Calculated properties

Task: estimate the DFT-PBEsol result for the 180° domain wall on (010) in polar orthorhombic (Pca21) HfO2 (with the tetragonal pattern kept and the polar layers shifted by half a cell, at +1% biaxial strain across the polar axis) (remark: not checked against measurements).
Answer: σDW 344.2 mJ/m², Eb for whole-wall migration by one step, oxygen staying within its cation tetrahedron 34.3 mJ/m² and change in polarization across the wall, with oxygen staying in its cation tetrahedron 102.0 μC/cm2

Q: What does HSE06 on r²SCAN+rVV10 geometries give for an (100)-oriented 180° domain boundary in polar orthorhombic ZrO2, space group Pca2_1 (same tetragonal pattern in both domains, half-unit-cell polar-layer offset, +1.5% strain along a and 0% along b, both perpendicular to the polarization) (remark: not checked against measurements)?
A: The σDW is 212.3 mJ/m².

Q: What does HSE06 on r²SCAN+rVV10 geometries give for an (010)-oriented 180° domain boundary in polar orthorhombic Hf0.5Zr0.5O2, space group Pca2_1 (with the tetragonal pattern reversed and the polar layers shifted by half a cell, cations ordered in planes that alternate along a) (remark: not checked against measurements)?
A: The σDW is 363.7 mJ/m² and the Eb for whole-wall migration by one step, oxygen staying within its cation tetrahedron is 258.8 mJ/m².